First-principles data

scalar-relativistic ωB97M-V gives a pair of neutral B and Ni atoms in vacuum (lowest state identified, atoms colliding head-on, vs. initial relative kinetic energy) (remark: not checked against measurements) a minimum internuclear distance at a collision energy of 1 eV of 1.252 Å, a minimum internuclear distance at a collision energy of 3 eV of 1.185 Å, a minimum internuclear distance at a collision energy of 10 eV of 1.047 Å, a minimum internuclear distance at a collision energy of 30 eV of 0.874 Å, a minimum internuclear distance at a collision energy of 100 eV of 0.678 Å and a minimum internuclear distance at a collision energy of 300 eV of 0.501 Å. r2SCAN-D4/SMD//B3LYP-D4 gives the aqueous cleavage of the Si-H bond of Si(OH)-H on an edge of a ten-atom cage cut from silicon and capped with H, as on a (100) face (a cluster model of silicon) by HF (with 3 extra explicit water molecules and 1 M etchant, via an associative route) (remark: this method missed its lab check; the change with temperature is unreliable) a log10 of the Eyring rate constant per bond (s⁻¹) at 80 °C and 1 M etchant of 4.1. PBE0-D3(BJ)//ωB97X-D3(BJ) gives the electron-attachment-induced cleavage of vapor-phase MoF4(NH2) into neutral MoF3(NH2) and the atomic fluorine anion (remark: not checked against measurements) a thermodynamic threshold energy at 0 K of 1.30 eV. r2SCAN+rVV10//rev-vdW-DF2 gives the surface dissociation step Al(CH3)2Cl2* + * → Al(CH3)2Cl* + Cl* on Al/Ir-terminated IrAl(110) (remark: this method puts whole depositions too far uphill) a reaction energy for separately adsorbed reactants and products of -0.51 eV.